Calculated properties

Calculations on Nb3CrAl2B2 in P3m1 with HSE06 yield a volume of 14.1 Å3/atom. Calculations on Lu1 Mg1 Ni2 P2 in P-3m1, no. 164 with HSE06 yield a volume of 15.1 Å3/atom. Calculations on Al3 Cu3 Mo1 Nb1 in Pmm2, no. 25 (+1.2% uniaxial strain parallel to [001]) with r2SCAN yield a volume of 14.3 Å3/atom. Calculations on Ca1 Co2 Si2 in I4/mmm, no. 139 with PET-OMat-S (machine-learned potential) yield a volume of 15.0 Å3/atom. With PBEsol, we obtain for Fe2 Mn1 Ni2 Pt2 in C2/m, no. 12 a volume of 12.4 Å3/atom. Calculations on 1T-hafnium(IV) telluride in P-3m1, no. 164 with LDA yield a volume of 27.4 Å3/atom. With r2SCAN, we obtain for Cr6 Ge6 Zr1 in P6/mmm, no. 191 a volume of 13.8 Å3/atom. With r2SCAN, we obtain for Bi8 Te3 in R-3m, no. 166 a volume of 36.2 Å3/atom.